DFT results

Formula, Symmetry, System, Method, Remark, Result
Mg₆MnO₈ (magnesium manganese oxide), Fm3̄m, -, PBEsol, doubtful, m_e* 3.00 m_0
In₃Al₂N₄As, Imm2, -, PET-OMat-S (machine-learned potential), -, lowest optical phonon frequency at Γ (imaginary shown as negative) 57.38 1/cm
Ca₂BiTaO₆ (calcium bismuth tantalum oxide), Amm2, -, PBEsol, -, computed VBM–CBM gap 3.2 eV
Eu₂Co₃RuSi₄ (europium cobalt ruthenium silicide), C222, uniaxial [010] strain of +1%, PBEsol, -, magnetization M 1.4 μ_B/atom
CaIrFeP₂ (calcium iridium iron phosphide), I4̄m2, -, r2SCAN, -, bulk modulus B_0 118 GPa
COTe, R3m, uniaxial [112̄0] strain of -1%, HSE06+D3, -, computed smallest direct gap 4.136 eV; total energy per atom referenced to zero strain 0.126 meV/atom; σ_uniaxial (tensile > 0) -0.054 GPa
Ga2TeSe, P-3m1, -, HSE06+D3(BJ), doubtful: it includes the strain energy of another functional's geometry, formation energy per atom -0.5 eV/atom
CuAlF₆ (copper aluminum fluoride), P3̄, -, optPBE-vdW, doubtful: it includes the strain energy of another functional's geometry, ΔE relative to the R3̄ configuration -33.35 meV/atom
CH₃Cl, P2₁/c, at 2 GPa, rVV10, -, largest Cl–ligand distance in the first coordination shell 1.806 angstrom; ΔV/V_0 -15.16 %
Mg-V-Co-Ga compound MgVCo₄Ga₂, P4/mmm, -, MACE-MPA-0 (machine-learned potential), -, bulk modulus B_0 165 GPa
TiCuAgF₈ (titanium copper silver fluoride), P3m1, at 8 GPa, PBEsol, doubtful, volume per atom 12 A^3/atom
Ba₄NiAsO₈, Cmmm, -, PBEsol+DMFT, -, maximum long-time d-shell magnetic moment in the paramagnetic phase 1.060 Bohr magnetons; maximum instantaneous local moment of a d shell 1.394 Bohr magnetons
Hf-Al compound Hf₅Al₃, I4/mcm, -, r2SCAN, -, N(E) within ~0.4 eV of E_F 0.945 states/eV per atom
La₆As₂SbBi₃, C2/m, "under biaxial strain of +2% in the (010) plane, other dimensions fixed", r2SCAN, -, mean NN distance 3.232 angstrom; min. Bi–1NN distance 3.291 angstrom; largest Bi–ligand distance in the first coordination shell 3.401 angstrom
Na4MgSi2Se6, C2, -1% uniaxial strain along [100], PBEsol, -, volume per atom 23 A^3/atom
LiTiPb₂O₆ (lithium titanium lead oxide), R3, uniaxial [11̄00] strain of +3%, HSE06, -, N(E) within ~0.2 eV of E_F 0.186 states/eV per atom